Computed values

ferroelectric o-phase (Pca21) Hf0.5Zr0.5O2 (111) layer between two grounded Ru (0001) contacts, 6 cation planes thick, ordered alloy, hcp Ru strained to fit the film, abrupt single-domain model, polarization counted from cubic fluorite, with 1/2 N added for each outermost cation at its top interface, polarized away from the top interface
functional: r2SCAN+rVV10
remark: not checked against measurements
shift of the top interface's electron barrier from the stoichiometric interface's: 0.30 eV